When the calcium cadmium zinc selenide CaCd<sub>2</sub>Zn<sub>2</sub>Se<sub>5</sub> (R3m, No. 160) is calculated with LAK (remark: doubtful: it includes the strain energy of another functional's geometry), the formation energy is -1.03 eV atom⁻¹.
When YTlSSe (P-6m2) is calculated with HSE06, the formation energy is -1.62 eV atom⁻¹.
We ran SevenNet-0 (machine-learned potential) on ordered CdSe<sub>0.5</sub>Te<sub>0.5</sub> (I-42d, No. 122) and found that its formation energy is -0.55 eV atom⁻¹.
When AuSO<sub>4</sub> (I-4, No. 82) is calculated with GGA-PBEsol, the frequency of the lowest Γ-point optical mode (negative values denote imaginary frequencies) is -40.81 1/cm.